First-principles data

Within r2SCAN+rVV10, a wurtzite AlN(0001) slab between two NbN(110) contacts held at equal potential (8 cation layers thick, rock-salt NbN strained to match the film, abrupt interfaces, single domain) (remark: the same calculation in HSE06 missed its lab check) is found to have an E_C − E_F at the interface that the polarisation points away from of 3.03 eV, an electron Schottky barrier height with polarization pointing toward the interface of 2.29 eV, a Schottky barrier for holes Φ_Bp (P away from the contact) of 1.87 eV and a p-type Schottky barrier with polarisation pointing towards the interface of 2.62 eV.
Within RPBE on r2SCAN+rVV10 geometries, a tetragonal P4mm PbTiO3(001) ferroelectric capacitor with Pt(001) electrodes under short-circuit boundary conditions (17 cation planes thick, ending in TiO2, fcc Pt strained to fit the film, abrupt single-domain model, with Nb in place of all the outermost cations at its top interface, polarized toward the top interface) (remark: the same calculation in HSE06 missed its lab check) is found to have an E_C − E_F at the interface that the polarisation points away from of 0.76 eV, an electron Schottky barrier height with polarization pointing toward the interface of 0.60 eV, a Schottky barrier for holes Φ_Bp (P away from the contact) of 1.02 eV and a p-type Schottky barrier with polarisation pointing towards the interface of 1.18 eV.
Within PBEsol with a finer k-mesh on r2SCAN+rVV10 geometries, a shorted capacitor of tetragonal (P4mm) PbTiO3 (001) between RuO2-ended SrRuO3(001) electrodes (17 cation planes thick, ending in PbO, cubic perovskite SrRuO3 strained to fit the film, abrupt single-domain model, with Sr in place of all the outermost cations at its top interface, polarized toward the top interface) (remark: the same calculation in HSE06 missed its lab check; carriers spilled into the film in r2SCAN+rVV10, so barriers and fields reflect a pinned band edge, not the interface) is found to have an E_C − E_F at the interface that the polarisation points away from of 0.89 eV, an electron Schottky barrier height with polarization pointing toward the interface of -0.23 eV, a Schottky barrier for holes Φ_Bp (P away from the contact) of 0.70 eV and a p-type Schottky barrier with polarisation pointing towards the interface of 1.82 eV.
a short-circuited Pt(111)/Hf0.5Zr0.5O2(001)/Pt(111) capacitor with a polar Pca2_1 film (idealized single-domain stack with sharp interfaces, ordered alloy film of 8 cation planes, its in-plane lattice imposed on cubic close-packed Pt, polarization taken as the change from cubic fluorite) was studied in r2SCAN+rVV10 (remark: the same calculation in HSE06 missed its lab check; the electrode is strained by up to 5.7%; an electrode reconstructed), where its E_C − E_F at the interface that the polarisation points away from equals 2.80 eV, its electron Schottky barrier height with polarization pointing toward the interface equals 2.92 eV, its Schottky barrier for holes Φ_Bp (P away from the contact) equals 1.80 eV and its p-type Schottky barrier with polarisation pointing towards the interface equals 1.68 eV.
Within HSE06 band edges on the r2SCAN+rVV10 line-up, a shorted capacitor of polar (Pca21) Hf0.5Zr0.5O2 (001) between W(110) electrodes (8 cation planes thick, ordered alloy, at -1% biaxial strain, bcc W strained to fit the film, abrupt single-domain model, polarization counted from cubic fluorite) (remark: this method missed its lab check) is found to have an E_C − E_F at the interface that the polarisation points away from of 2.11 eV, an electron Schottky barrier height with polarization pointing toward the interface of 2.33 eV, a Schottky barrier for holes Φ_Bp (P away from the contact) of 3.69 eV and a p-type Schottky barrier with polarisation pointing towards the interface of 3.47 eV.
a short-circuited Mo(111)/Hf0.5Zr0.5O2(001)/Mo(111) capacitor with a polar Pca2_1 film (8 cation layers, ordered cation arrangement, mismatch taken up by straining the bcc Mo, abrupt interfaces, no domain walls, P = 0 taken at cubic fluorite) was studied in TASK on r2SCAN+rVV10 geometries (remark: the same calculation in HSE06 missed its lab check; the electrode is strained by up to 6.3%; an electrode reconstructed), where its E_C − E_F at the interface that the polarisation points away from equals 1.63 eV, its electron Schottky barrier height with polarization pointing toward the interface equals 2.54 eV, its Schottky barrier for holes Φ_Bp (P away from the contact) equals 3.72 eV and its p-type Schottky barrier with polarisation pointing towards the interface equals 2.81 eV.
Within r2SCAN+rVV10, a short-circuited MoN(0001)/HfO2(111)/MoN(0001) capacitor with a polar Pca2_1 film and Mo-terminated electrodes (6 cation layers, mismatch taken up by straining the NiAs-type MoN, abrupt interfaces, no domain walls, P = 0 taken at cubic fluorite) (remark: the same calculation in HSE06 missed its lab check; the electrode is strained by up to 5.9%) is found to have an E_C − E_F at the interface that the polarisation points away from of 1.67 eV, an electron Schottky barrier height with polarization pointing toward the interface of 1.58 eV, a Schottky barrier for holes Φ_Bp (P away from the contact) of 3.27 eV and a p-type Schottky barrier with polarisation pointing towards the interface of 3.36 eV.
a wurtzite-phase GaN (0001) layer between two grounded W-terminated WN (0001) contacts (8 cation planes thick, NiAs-type WN strained to fit the film, single domain) was studied in PBEsol with a finer k-mesh on r2SCAN+rVV10 geometries (remark: the same calculation in HSE06 missed its lab check; an interface reacted; carriers spilled into the film in r2SCAN+rVV10, so barriers and fields reflect a pinned band edge, not the interface; in GaN, electron barriers came out too high and hole barriers too low), where its E_C − E_F at the interface that the polarisation points away from equals -0.38 eV, its electron Schottky barrier height with polarization pointing toward the interface equals 0.07 eV, its Schottky barrier for holes Φ_Bp (P away from the contact) equals 2.28 eV and its p-type Schottky barrier with polarisation pointing towards the interface equals 1.83 eV.
Within RPBE on r2SCAN+rVV10 geometries, a short-circuited Ir(110)/Hf0.5Zr0.5O2(001)/Ir(110) capacitor with a polar Pca2_1 film (idealized single-domain stack with sharp interfaces, ordered alloy film of 8 cation planes, its in-plane lattice imposed on cubic close-packed Ir, polarization taken as the change from cubic fluorite) (remark: the same calculation in HSE06 missed its lab check) is found to have an E_C − E_F at the interface that the polarisation points away from of 2.03 eV, an electron Schottky barrier height with polarization pointing toward the interface of 2.12 eV, a Schottky barrier for holes Φ_Bp (P away from the contact) of 2.13 eV and a p-type Schottky barrier with polarisation pointing towards the interface of 2.03 eV.
a short-circuited Zr(0001)/wurtzite AlN(0001)/Zr(0001) capacitor (8 cation planes thick, hcp Zr strained to fit the film, single domain) was studied in HSE06 band edges on the r2SCAN+rVV10 line-up (remark: this method missed its lab check; an electrode reconstructed; an interface reacted), where its E_C − E_F at the interface that the polarisation points away from equals 2.30 eV, its electron Schottky barrier height with polarization pointing toward the interface equals 2.83 eV, its Schottky barrier for holes Φ_Bp (P away from the contact) equals 3.38 eV and its p-type Schottky barrier with polarisation pointing towards the interface equals 2.86 eV.
Within r2SCAN+rVV10, a shorted capacitor of polar (Pca21) ZrO2 (111) between Rh(111) electrodes (6 cation planes thick, fcc Rh strained to fit the film, abrupt single-domain model, polarization counted from cubic fluorite) (remark: the same calculation in HSE06 missed its lab check) is found to have an E_C − E_F at the interface that the polarisation points away from of 1.89 eV, an electron Schottky barrier height with polarization pointing toward the interface of 2.01 eV, a Schottky barrier for holes Φ_Bp (P away from the contact) of 2.49 eV and a p-type Schottky barrier with polarisation pointing towards the interface of 2.37 eV.
a shorted parallel-plate capacitor made of (0001)-oriented WZ AlN and (111)-oriented, nitrogen-terminated TiN electrodes (8 cation layers thick, rock-salt TiN strained to match the film, abrupt interfaces, single domain) was studied in r2SCAN+rVV10 (remark: the same calculation in HSE06 missed its lab check; an electrode reconstructed; sensitive to the k-mesh), where its E_C − E_F at the interface that the polarisation points away from equals 2.73 eV, its electron Schottky barrier height with polarization pointing toward the interface equals 3.14 eV, its Schottky barrier for holes Φ_Bp (P away from the contact) equals 2.21 eV and its p-type Schottky barrier with polarisation pointing towards the interface equals 1.80 eV.